Calculated properties

SSeSn (space group P2<sub>1</sub>/m), isolated sheet, thickness 1 layer
functional: PBE+D3(BJ)
cleavage energy E<sub>cl</sub>: 0.33 J m⁻²